DFT results

compound, space group, case, theory, remark, result
cubic AlN, "F-43m, cubic", "in tension along [100], other stresses relaxed", r2SCAN meta-GGA, past the first instability in r2SCAN, stored elastic energy at 52.5% elongation 2018.9 meV per atom
Be-doped polar orthorhombic ZrO2 (Pca2₁) with Be on 3.12% of cation sites and charge-compensating vacancies on 1.56% of O sites, -, "clamped to the polar phase's (111) plane at +2% biaxial strain, in its own lowest orientation, one quasi-random Zr31BeO63 cell", DFT (PBEsol), not checked against measurements, smallest of the three pseudocubic lattice parameters 5.087 Å; middle pseudocubic lattice parameter 5.109 Å; longest pseudocubic lattice parameter 5.297 Å